Calculated properties

At the r2SCAN+rVV10 level, a gain peak (mostly the Ge-H stretch of GeH bonded to three Ge; the lower in wavenumber of 2 such) in the infrared difference spectrum (after less before, reacting groups only, field normal to the surface, 20 cm-1 line width) of the step H2S(g) → SH* + H* (at two bonded surface atoms (bare Ge and bare Ge)) on otherwise H-terminated Ge(110) (lateral cell size 1.4 nm²) (remark: not checked against measurements; this method's intensities are noisy on Si and Ge, and weak ones by twofold or more; the product may have lower forms) shows an infrared intensity gained (per cell, as that of one line of the same height) of 11 km/mol.
According to LAK ΔSCF on r2SCAN geometries, an O atom (of a hydroxyl; neighbours Ga at 1.91 Å (which has 4 O), In at 2.08 Å (5 O); H at 0.989 Å; 0.99 Å from the defect) at interstitial H (charge +1; as a hydroxyl; nearest metals Ga at 2.4 Å, Ga at 2.5 Å, In at 2.7 Å, Ga at 2.8 Å and In at 3.5 Å) in low-density amorphous InGaZnO4 (5.53 g/cm³) (remark: a learned potential made the glass; without the cell's charged background, about 0.2 eV higher per unit of positive charge) has a core-level O 1s binding-energy shift (relative to its element's mean in the defect-free film) of 1.78 eV.